Simulation summary

Crystal & Space group & System & Method & Minimum optical phonon frequency ω$_{min}$ at the Γ point (imaginary modes negative) [cm^-1] \\
\hline
RaAgSF & P4/nmm & - & HISS & 46.00 \\
Cu$_2$ZnCl$_4$ (copper zinc chloride) & P-42m & - & PET-OMat-S (machine-learned potential) & 39.48 \\
RbKO & F-43m & - & LDA & 139.6 \\
Ni-Au-Pb compound NiAuPb$_2$ & P-3m1 & -1.2% biaxial strain in the (10-10) plane & PET-MAD-S 1.6 (machine-learned potential) & 73.96 \\